First-principles data

rhombohedral ZnIn₂Mo₃N₆ (R3m) was studied in r²SCAN+rVV10, from the optical spectrum, where its free-carrier plasma frequency ωp equals 3.16 eV.